First-principles data

According to HSE, Sn_Ge (site 1 of 2) in SrGe2 (R-3m, #166) (substitution level 1/16) has a theoretical ε(lowest unoccupied) − ε(highest occupied) of 0.000 eV.